{"formula": "gas-phase reaction Al(CH3)ClF → AlClF + CH3", "xc": "a collision-limit estimate on PBE0-D3(BJ) with Lindemann falloff", "remark": "not checked against measurements", "common logarithm of an upper bound to k in s⁻¹ at 300 °C, N₂ bath gas at 100 Pa": -13.6}
{"formula": "the gas-phase reaction W((CH3)3CN)2(N(CH3)2)2 → W((CH3)3CN)(N(CH3)2)2 + (CH3)3CN", "xc": "a collision-limit estimate on r2SCAN-D4//PBE0-D3(BJ) with Lindemann falloff", "remark": "not checked against measurements; a species has a lower, rearranged form; the products need a change of spin", "common logarithm of an upper bound to k in s⁻¹ at 300 °C, N₂ bath gas at 100 Pa": -26.7}
{"formula": "gas-phase reaction CH3NC(CH3)NCH2 → CH3C(N)NCH2 + CH3", "xc": "a collision-limit estimate on ωB97M-V//PBE0-D3(BJ) with Lindemann falloff", "remark": "not checked against measurements", "common logarithm of an upper bound to k in s⁻¹ at 300 °C, N₂ bath gas at 100 Pa": -10.2}
{"formula": "the gas-phase reaction Al(CH3CH(CH2)CH3)2(CH2CHCH2) → AlH(CH3CH(CH2)CH3)(CH2CHCH2) + CH3C(CH2)CH3", "xc": "transition-state theory on PBE0-D3(BJ) with Lindemann falloff", "remark": "the same calculation in ωB97M-V missed its lab check on main-group rates; the saddle lies below the separated products; a bond opens before this saddle, over an unknown barrier", "common logarithm of an upper bound to k in s⁻¹ at 300 °C, N₂ bath gas at 100 Pa": 3.1}
{"formula": "the gas-phase reaction Al(N(CH3)2)2(MeCp) → Al(N(CH3)2)(CH3N)(MeCp) + CH3", "xc": "a collision-limit estimate on ωB97M-V//PBE0-D3(BJ) with Lindemann falloff", "remark": "not checked against measurements", "common logarithm of an upper bound to k in s⁻¹ at 300 °C, N₂ bath gas at 100 Pa": -12.0}
{"formula": "gas-phase reaction Ru(CH2CHCHCH2)(PhEt) → Ru(CH2CHCHCH2) + PhEt", "case": "PhEt: ethylbenzene", "xc": "a collision-limit estimate on CCSD(T)//PBE0-D3(BJ) with Lindemann falloff", "remark": "not checked against measurements", "common logarithm of an upper bound to k in s⁻¹ at 300 °C, N₂ bath gas at 100 Pa": -10.8}
{"formula": "gas-phase reaction Ru(CH2CHCHCH2)(PhEt) → Ru(PhEt) + CH2CHCHCH2", "case": "PhEt: ethylbenzene", "xc": "a collision-limit estimate on ωB97M(2)//PBE0-D3(BJ) with Lindemann falloff", "remark": "not checked against measurements; far from the other functionals; the products need a change of spin", "common logarithm of an upper bound to k in s⁻¹ at 300 °C, N₂ bath gas at 100 Pa": -15.6}
{"formula": "gas-phase reaction SiH3N(C(CH3)(NCH3))(CH3) → HMe-amd + SiH2", "case": "HMe-amd: N,N'-dimethylacetamidine", "xc": "transition-state theory on ωB97M(2)//PBE0-D3(BJ) with Lindemann falloff", "remark": "the same calculation in ωB97M-V missed its lab check on main-group rates; the saddle lies below the separated products", "common logarithm of an upper bound to k in s⁻¹ at 300 °C, N₂ bath gas at 100 Pa": -6.8}